An Y dopant on a Hf site complexed with the O vacancy (YHf–VO) in ferroelectric orthorhombic HfO$_2$ (charge 0, spin 1/2, on the O site with 3 Hf at a mean 2.10 Å, about C1 symmetry, nucleus: O with 4 Hf at 2.04 to 2.25 Å, 5.46 Å from the atom with the most spin) was studied in r2SCAN on HSE06 geometries (remark: the electron may be partly the host's own), where its ¹⁷O quadrupole coupling constant equals -1.13 MHz and its spin-up minus spin-down electron count in the atom's Voronoi cell equals 0.010 electrons.
Mo on Zr's site in monoclinic ZrO2 (P21/c) (charge -1, spin 3/2, about C1 symmetry, nucleus: O with 3 Zr at 2.09 to 2.16 Å, 2.73 Å from the atom with the most spin) was studied in r2SCAN on HSE06 geometries, where its ¹⁷O quadrupole coupling constant equals 1.50 MHz and its spin-up minus spin-down electron count in the atom's Voronoi cell equals 0.047 electrons.
Within PBEsol on HSE06 geometries, a Pt dopant on an Al site (PtAl) in sapphire (Al$_2$O$_3$) (charge -1, spin 1, about C3 symmetry, nucleus: O with 4 Al at 1.81 to 2.01 Å, 4.23 Å from the atom with the most spin, mean of 3 alike) (remark: the sign means little, as η is near 1) is found to have a ¹⁷O quadrupole coupling constant of 2.02 MHz.
Within r2SCAN on HSE06 geometries, a N dopant on an O site complexed with a Na dopant on a Zn site (NO–NaZn) in wurtzite ZnO (charge +2, spin 1, about C1 symmetry, nucleus: O with 4 Zn at 1.93 to 1.98 Å, 2.99 Å from the atom with the most spin) is found to have a ¹⁷O quadrupole coupling constant of -0.60 MHz and a spin-up minus spin-down electron count in the atom's Voronoi cell of 0.017 electrons.
Within r2SCAN on HSE06 geometries, a Ge dopant on an Y site complexed with a H interstitial (Ge$_{Y}$–H$_{i}$) in cubic Y$_2$O$_3$ (No. 206) (charge -1, spin 1/2, on the Y site with 6 O at a mean 2.28 Å, about C1 symmetry, nucleus: O with 3 Y at 2.19 to 2.21 Å, 3.01 Å from the atom with the most spin) (remark: this charge is never the stable one) is found to have a ¹⁷O quadrupole coupling constant of -0.69 MHz and a spin-up minus spin-down electron count in the atom's Voronoi cell of 0.017 electrons.
A La dopant on a Hf site complexed with the O vacancy (LaHf–VO) in HfZrO$_4$ (No. 7) (polar orthorhombic phase, Hf and Zr in alternate (001) planes, charge +2, spin 1/2, on the O site with 2 Hf and 1 Zr at a mean 2.11 Å, about C1 symmetry, nucleus: O with 2 Hf at 2.05 to 2.12 Å and 1 Zr at 2.16 Å, 2.68 Å from the atom with the most spin) was studied in r2SCAN on HSE06 geometries (remark: the defect's images may have set the spin's place), where its ¹⁷O quadrupole coupling constant equals 0.72 MHz and its spin-up minus spin-down electron count in the atom's Voronoi cell equals 0.058 electrons.
A Fe dopant on a Ga site complexed with a Hf dopant on a Ga site (FeGa–HfGa) in β-Ga$_2$O$_3$ (No. 12) (charge +1, spin 5/2, on the Ga site with 6 O at a mean 2.00 Å and the Ga site with 6 O at a mean 2.00 Å, about C1 symmetry, nucleus: O with 3 Ga at 1.87 to 2.10 Å and 1 Fe at 2.05 Å, 2.05 Å from the atom with the most spin) was studied in r2SCAN on HSE06 geometries, where its ¹⁷O quadrupole coupling constant equals -2.49 MHz and its spin-up minus spin-down electron count in the atom's Voronoi cell equals 0.099 electrons.
N on O's site next to N on O's site in hexagonal La2O3 (P-3m1) (charge +1, spin 1/2, on the O site with 6 La at a mean 2.73 Å and the O site with 4 La at a mean 2.39 Å, about Cs symmetry, nucleus: O with 4 La at 2.35 to 2.43 Å, 4.96 Å from the atom with the most spin) was studied in r2SCAN on HSE06 geometries (remark: this charge is never the stable one), where its ¹⁷O quadrupole coupling constant equals -0.51 MHz and its spin-up minus spin-down electron count in the atom's Voronoi cell equals 0.005 electrons.